Calculated properties

ordered Sn<sub>0.25</sub>Ge<sub>0.5</sub>Si<sub>0.25</sub>O<sub>2</sub> (space group C2/m, No. 12), neutral silicon-on-germanium antisite, vs. pure elements, 36 atoms/cell | DFT (PBE) (remark: doubtful: it includes the strain energy of another functional's geometry) | E<sub>form</sub> -3.25 eV
rhodium(III) oxide (space group R-3c, No. 167), neutral hydrogen in an interstitial position, 40-atom supercell, O-rich conditions | DFT (PBE) | E<sub>form</sub> 1.09 eV
ScCdAlO<sub>4</sub> (space group R3m, No. 160), neutral vacancy on the cadmium sublattice, vs. pure elements, 28 atoms/cell | DFT (LDA) (remark: doubtful: it includes the strain energy of another functional's geometry) | E<sub>form</sub> 5.20 eV
Sr2CuO3 (space group Immm), neutral Sr interstitial, 30-atom cell, from the pure elements | DFT (r2SCAN) (remark: doubtful: it includes the strain energy of another functional's geometry) | E<sub>form</sub> 2.34 eV
ordered Ga<sub>0.5</sub>Al<sub>1.5</sub>BN<sub>3</sub> (space group Cm, No. 8), neutral vacancy on the nitrogen sublattice (site 6 of 6), vs. pure elements, 36 atoms/cell | DFT (LDA) (remark: doubtful: it includes the strain energy of another functional's geometry) | E<sub>form</sub> 6.79 eV
ordered Hf<sub>0.5</sub>Zr<sub>0.5</sub>SiO<sub>4</sub> (space group I-4m2, No. 119), neutral hafnium-on-silicon antisite (site 2 of 2), vs. pure elements, 36 atoms/cell | DFT (PBE) (remark: doubtful: it includes the strain energy of another functional's geometry) | E<sub>form</sub> 1.57 eV
2H-WSe2 (space group P63/mmc), neutral Li interstitial, under +1% of biaxial strain in the (0001) plane, 24-atom cell, Se-rich | optB88-vdW (remark: doubtful: it includes the strain energy of another functional's geometry) | E<sub>form</sub> 0.24 eV
ordered Ga<sub>0.8</sub>Al<sub>0.2</sub>As (space group I-4, No. 82), neutral aluminum-on-arsenic antisite (next to 1 Al and 3 Ga), vs. pure elements, 30 atoms/cell | WC (remark: doubtful: it includes the strain energy of another functional's geometry) | E<sub>form</sub> 2.77 eV